When LaIrGe (I41md) is calculated with revTPSS, the electronic density of states near the Fermi level (within about 0.2 eV) is 0.538 states/eV per atom.
We ran DFT (LDA) on intermetallic CaPb3 (Pm-3m) (remark: doubtful) and found that its electronic density of states near the Fermi level (within about 0.2 eV) is 0.472 states/eV per atom and its average band velocity magnitude at E_F is 4.884 10⁵ m/s.